formula & symmetry & case & method & remark & result \\
\hline
In2B2AsBi3 & C2 & - & DFT (LDA) & - & enthalpy of formation 0.39 eV atom⁻¹ \\
Ruddlesden-Popper Ba2SnO4 & I4/mmm & - & PET-MAD-S 1.6 (machine-learned potential) & - & isotropic average of the lattice thermal conductivity tensor at 300 K 6.090 W m⁻¹ K⁻¹; in-plane (⊥ c) lattice thermal conductivity at 300 K 7.017 W m⁻¹ K⁻¹; lattice thermal conductivity parallel to c (300 K) 4.236 W m⁻¹ K⁻¹; isotropic average of the lattice thermal conductivity tensor at 300 K in the absence of isotopic disorder 6.126 W m⁻¹ K⁻¹ \\
Mo₇Cu & P4/mmm, #123 & - & DFT-HSE06 & - & calculated band gap 0.00 eV \\
yttrium tantalate & I-4m2, #119 & - & DFT (LDA) & doubtful & effective mass of electrons 0.47 m₀ \\
VGaF₆ & R-3, #148 & +2.25% (0001) biaxial strain & DFT-HSE06 & - & average volume per atom 13.2 Å³ per atom \\
Sr₂PtZn & Amm2, #38 & - & DFT (LDA) & - & average volume per atom 26.2 Å³ per atom \\
Ba₂Mg₂As₂O & I4/mmm, #139 & - & DFT-r2SCAN & - & orientationally averaged effective hole mass (harmonic average) 0.520 m₀ \\
AlB2-type BaGa₂ & - & - & DFT-HSE06 & - & average volume per atom 29.2 Å³ per atom \\
Zr₂In₂N & R-3m, #166 & - & DFT-r2SCAN & - & average volume per atom 19.3 Å³ per atom \\
Nb6VAl & Cmmm & - & DFT-PBEsol & - & average volume per atom 16.7 Å³ per atom \\
Ga₃Al₂N₄P & Cm, #8 & +2% (010) biaxial strain & DFT-r2SCAN & without LO-TO splitting & highest optical phonon frequency at Γ 665 cm-1 \\
K₂CdSiSe₄ & I-42m, #121 & using the K₂CdSiTe₄ cell parameters & DFT-r2SCAN & - & calculated minimum vertical band gap 2.327 eV \\
V₂Cr₃ & I4/mmm, #139 & -1% (110) biaxial strain & MACE-MPA-0 (machine-learned potential) & without LO-TO splitting & highest optical phonon frequency at Γ 316 cm-1 \\
ordered Mg₀.₅Cd₀.₅O & R-3m, #166 & - & DD-RSH-CAM & - & calculated minimum vertical band gap 4.663 eV \\
Hg3MgSeTe3 & Pmm2 & - & DFT-HSE06 & - & average volume per atom 33.4 Å³ per atom \\
YTeBr & Pmmn, #59 & - & r2SCAN+D3(BJ) & - & average volume per atom 34.8 Å³ per atom \\